Within DFT-r2SCAN, Ga substituting for Al in W3Mo3Al2 [R32] (1 in 8) is found to have a lattice constant a of 7.012 Å, a lattice constant c of 8.590 Å, a mean distance from the doped site to its 12 nearest neighbours of 2.773 Å and a change in volume per atom of -0.051 %.
Within DFT-r2SCAN, CdSnCl₆ [No. 148] is found to have a lattice constant a of 6.312 Å and a lattice constant c of 17.37 Å.
Within DFT-r2SCAN, a Sn substitutional on Ge in MgAg₂GeS₄ [No. 31] (1 in 4) is found to have a lattice constant a of 7.753 Å, a lattice constant b of 7.096 Å, a lattice constant c of 6.615 Å, a mean distance from the doped site to its 4 nearest neighbours of 2.407 Å and a change in volume per atom of 1.723 %.
Within DFT-r2SCAN, La₄PtSeS₂ [No. 74] is found to have a lattice constant a of 8.359 Å, a lattice constant b of 12.18 Å, a lattice constant c of 8.530 Å, a density of 6.839 g/cm³, a mean distance to the nearest neighbour of 2.964 Å and a mean distance from S to its 6 nearest neighbours of 3.012 Å.
Within r2SCAN+D3(BJ), a P substitutional on Se (site 1 of 4) in 6R-TaSe₂ [No. 160] (1 in 16) is found to have a lattice constant a of 3.465 Å, a lattice constant c of 37.62 Å, a mean distance from the doped site to its 3 nearest neighbours of 2.438 Å and a change in volume per atom of -0.645 %.
Within DFT-r2SCAN, Ba substituting for La (next to 4 La and 12 Pt) in La3YPt8 [Cm] (1 in 9) is found to have a lattice constant a of 9.545 Å, a lattice constant b of 5.510 Å, a lattice constant c of 9.547 Å, a mean distance from the doped site to its 16 nearest neighbours of 3.310 Å and a change in volume per atom of 0.544 %.
A S substitutional on Te (next to 2 Cd and 2 Hg) in Cd₃HgSe₂Te₂ [No. 8] (1 in 8) was studied in DFT-r2SCAN, where its lattice constant a equals 16.49 Å, its lattice constant b equals 4.462 Å, its lattice constant c equals 7.720 Å, its mean distance from the doped site to its 4 nearest neighbours equals 2.601 Å and its change in volume per atom equals -1.977 %.
A Sb substitutional on Te in CdHg₃SeTe₃ [No. 160] (1 in 12) was studied in DFT-r2SCAN, where its lattice constant a equals 9.131 Å, its lattice constant c equals 11.21 Å, its mean distance from the doped site to its 4 nearest neighbours equals 2.731 Å and its change in volume per atom equals -0.344 %.
Within DFT-r2SCAN, a Cu substitutional on Ca in cubic pyrochlore Ca₂Nb₂O₇ (1 in 8) is found to have a lattice constant a of 10.40 Å, a mean distance from the doped site to its 2 nearest neighbours of 1.886 Å and a change in volume per atom of -0.857 %.
Within DFT-r2SCAN, ZrWSi [No. 69] is found to have a lattice constant a of 5.390 Å, a lattice constant b of 5.394 Å, a lattice constant c of 14.28 Å, a density of 9.701 g/cm³, a mean distance to the nearest neighbour of 2.696 Å and a mean distance from W to its 8 nearest neighbours of 2.680 Å.
An In substitutional on Si (site 1 of 2) in α-SrSiO₃ [No. 15] (1 in 6) was studied in DFT-r2SCAN, where its lattice constant a equals 12.45 Å, its lattice constant b equals 7.162 Å, its lattice constant c equals 11.10 Å, its mean distance from the doped site to its 4 nearest neighbours equals 2.019 Å and its change in volume per atom equals 2.981 %.
An Au substitutional on Mg in MgCuP [No. 194] (1 in 24) was studied in DFT-r2SCAN, where its lattice constant a equals 3.896 Å, its lattice constant c equals 7.076 Å, its mean distance from the doped site to its 12 nearest neighbours equals 2.854 Å and its change in volume per atom equals 0.155 %.
Within DFT-r2SCAN, Cd substituting for Ga (site 2 of 3) in InGa5PAs5 [P2] (1 in 10) is found to have a lattice constant a of 5.684 Å, a lattice constant b of 5.685 Å, a lattice constant c of 9.198 Å, a mean distance from the doped site to its 4 nearest neighbours of 2.600 Å and a change in volume per atom of 1.622 %.
A Pb substitutional on Co in Heusler NbCo₂Al [No. 225] (1 in 16) was studied in DFT-r2SCAN, where its lattice constant a equals 6.011 Å, its mean distance from the doped site to its 8 nearest neighbours equals 2.756 Å and its change in volume per atom equals 4.168 %.
A two-dimensional crystal of GaSe₂ was studied in DFT-PBEsol, where its lattice constant a equals 3.803 Å, its lattice constant b equals 7.662 Å and its height between the outermost atoms equals 2.979 Å.
A Ti substitutional on Y in LaY₂Ni₄Zn₂ [No. 12] (1 in 8) was studied in DFT-r2SCAN, where its lattice constant a equals 9.665 Å, its lattice constant b equals 4.137 Å, its lattice constant c equals 8.059 Å, its mean distance from the doped site to its 13 nearest neighbours equals 2.976 Å and its change in volume per atom equals -1.858 %.